Simulation summary

RbLi2Sb (Amm2) by DFT (LDA) (remark: doubtful) => hole mass (harmonic mean over directions) 0.425 m_e
CsAgCdO₂ (#12) by r2SCAN+D3(BJ)-ATM (remark: doubtful) => hole mass (harmonic mean over directions) 1.555 m_e